{"formula": "orthorhombic HfZr₂TiO₈", "sg": "C222", "xc": "HSE06", "calculated band gap [eV]": 4.58}
{"formula": "MnP-type nickel monosilicide", "sg": "Pnma", "case": "under biaxial strain of -0.8% in the (001) plane", "xc": "PBEsol", "calculated band gap [eV]": 0.00, "experiment": "unstrained NiSi (Pnma): band gap 0 eV (metallic, no gap)"}